{"compound": "pyroxene-type GaBiO3", "system": "zinc dopant on a bismuth site (Zn_Bi), substitution level 1/8", "method": "DSH", "calculated maximum bandgap in the neighbourhood of the Fermi energy [eV]": 2.731, "calculated E_LUMO − E_HOMO [eV]": 0.914, "total spin magnetic moment of the cell [μB]": 1, "maximum local spin moment [μB]": 0.249}
{"compound": "AgAu3(11-20) slab", "space_group": "P-6m2", "system": "5.7-Å-thick slab", "method": "DFT-LDA", "DOS within ~0.2 eV of EF [states/eV per atom]": 0.367}
{"compound": "W2SSe3", "space_group": "Pmm2", "system": "antimony dopant on a selenium site (Sb_Se) (site 1 of 3), substitution level 1/12", "method": "HSE06+D3(BJ)", "remark": "doubtful", "total spin magnetic moment of the cell [μB]": 0.500, "maximum local spin moment [μB]": 0.075}
{"compound": "CuPd5Se8", "space_group": "I-4m2", "system": "neutral copper on the palladium site (Cu_Pd) (6-fold site), 28-atom supercell", "method": "r2SCAN meta-GGA", "avg. 1NN radial relaxation around the defect (+ outward, − inward) [Å]": -0.023, "maximum host-atom displacement [Å]": 0.055}
{"compound": "GaAu2Mg", "space_group": "P63/mmc", "method": "DFT (PBEsol)", "DOS within ~0.2 eV of EF [states/eV per atom]": 0.218}
{"compound": "AlNb14B13", "space_group": "C2", "method": "DFT (PBEsol)", "DOS within ~0.4 eV of EF [states/eV per atom]": 0.251}
{"compound": "Sr2Sn2SeS3", "space_group": "Cm", "method": "r²SCAN-L", "electron effective mass [m_e]": 0.18}
{"compound": "InScGe2O7", "space_group": "C2", "method": "HSE06 hybrid DFT", "calculated maximum bandgap in the neighbourhood of the Fermi energy [eV]": 4.768, "calculated E_LUMO − E_HOMO [eV]": 4.768}